DFT results

RhCoZnSn [F-43m], Mn substituting for Co (MnCo), 12.5% Mn | PBEsol (remark: doubtful) | density of states within about 0.4 eV of the Fermi level: 0.525 states/eV per atom | spin polarisation near the Fermi level: 14.89 % | net spin moment of the cell: 1.111 μB | largest spin moment on one atom: 2.972 μB
Ag<sub>2</sub>InBSe<sub>4</sub> [I-4], Bi substituting for Se (BiSe), 1 in 16 | AK13 (remark: doubtful: differences from other cells or methods may come from unequal k-meshes, smearings or other settings) | largest spin moment on one atom: 0.391 μB